Calculated properties

* monocation [Au(C₂H₃N₃)₂]⁺ in water solution, linear, singlet, ligand bound by 2 ring N, protonated at ring N ×2; ligand, in any protonation state: 1,2,4-triazole: ωB97M-V/SMD//B3LYP-D4 with 12 explicit outer waters net IAO charge on the outer-sphere waters 0.07 e
* 2H-MoSe₂, point defect Fe_Mo: DD-RSH-CAM (remark: less sure for a partly filled d or f shell; this method missed its lab check) (0/1-) charge transition level above the VBM 0.61 eV, (0/1-) charge transition level below the CBM 0.78 eV, (1-/2-) charge transition level above the VBM 1.03 eV, (1-/2-) charge transition level below the CBM 0.35 eV
* O vacancy near the interface of monoclinic HfO₂ with its (001) face on amorphous SiO₂, 0.8 Å into the monoclinic HfO2 from interface 2, at a site bonded to 2 Hf, Fermi level at the VBM of monoclinic HfO2, against O2 molecules: HISS (remark: one site in one model; a lower state of another sort isn't counted; not checked against measurements) defect formation energy E_f for q = +2 -2.39 eV
* W(001)/o-Hf₀.₅Zr₀.₅O₂/W(001) heterostructure with excess O at an areal density of 6.0 nm⁻², O atom (bonded to 2 Zr at 2.13 to 2.23 Å and 2 Hf at 2.16 to 2.23 Å; 2.8 Å from the defect's centre; 4.1 Å into the orthorhombic Hf0.5Zr0.5O2 from the electrode's outer plane that the polarization points towards) at interstitial F (2.5 Å into the orthorhombic Hf0.5Zr0.5O2 from the electrode's outer plane that the polarization points towards) in a stack: PBEsol ΔSCF on r2SCAN geometries (remark: atoms' shifts narrowly missed their lab check; one small model of the interface; the stack has a lower, rebuilt form; includes a wider rearrangement of the stack) defect-induced shift in the O 1s binding energy of the same atom -0.37 eV, initial-state O 1s binding energy shift relative to the same atom in the defect-free structure -0.42 eV, final-state (screening) contribution to the O 1s binding energy shift relative to the same atom in the defect-free structure 0.05 eV
* In-Ga-Zn oxide (amorphous, 4:1:1 metal atomic ratio), In atom (neighbours O at 2.07, 2.13, 2.17, 2.18, 2.33 and 2.45 Å; nearest metal Ga at 3.00 Å; 3.94 Å from the defect) at interstitial H (charge +1; as a hydroxyl; nearest metals Ga at 2.3 Å, Ga at 2.6 Å, In at 2.7 Å, Zn at 3.2 Å and In at 3.2 Å): r²SCAN (remark: such values missed their lab check, which had only other elements; a learned potential made the glass; the sign means little, as η is near 1) quadrupole coupling constant C_Q of ¹¹⁵In 237 MHz, ηQ 0.99
* monoclinic HfO₂ (P2₁/c, No. 14), nearest-neighbor Lu_Hf–In_Hf pair, net spin 0 μB at charge 0 and 1 μB at charge -1: DD-r2SCAN (remark: one charge is never the lowest (negative U); such values missed their lab check) relaxation energy in charge state -1, from the equilibrium geometry of charge state 0 4.39 eV
* 4H-SiC (P6₃mc, No. 186), nearest-neighbor Cl_C–B_Si pair, 4H polytype, charge +1, spin 1/2, on the hexagonal site of C and the quasi-cubic site of Si, about C1 symmetry, nucleus: C with 4 Si at 1.88 to 1.90 Å, 4.4 Å from the atom with the most spin: HSE smallest-magnitude principal component of the carbon-13 HFC tensor 22.6 MHz, intermediate-magnitude principal value of the ¹³C hyperfine tensor 22.7 MHz, ¹³C hyperfine principal value Azz (largest in magnitude) 27.2 MHz, core-polarization correction to the ¹³C Fermi-contact hyperfine coupling -1.01 MHz
* the reaction MoH2Cp2* → MoHCp2* + H* on Si-terminated tetragonal MoSi2(112) precovered with 4.8 I per nm², 1.65 nm² cell: r2SCAN+rVV10//rev-vdW-DF2 (remark: the same calculation in rev-vdW-DF2 missed its lab check on clean surfaces' barriers; the surface itself rearranges; the layer rearranges into a higher form than its reference, and a lower one may exist) activation energy from the adsorbed reactant 0.68 eV